Computed values

glassy InGaZnO4, In atom (with a share of the trapped electrons; neighbours O at 2.10, 2.31 and 2.43 Å; nearest metal Zn at 2.64 Å; 2.85 Å from the defect) at interstitial H (charge -1; as a hydroxyl; nearest metals Ga at 2.3 Å, Ga at 2.5 Å, Zn at 2.8 Å, In at 2.9 Å and In at 3.0 Å); r2SCAN (remark: not checked against measurements; a learned potential made the glass; it may ionize in a larger cell; metals trap two of the electrons, and in HSE06 such forms are almost never as stable as charge +1; includes a lasting rearrangement of the glass; without the cell's charged background, about 0.2 eV higher per unit of positive charge; with the core hole its sign may differ); ΔEB(In 1s, initial state) with respect to the pristine-film In average 0.16 eV; initial-state In 1s core-level binding energy shift relative to the same atom in the defect-free structure -0.25 eV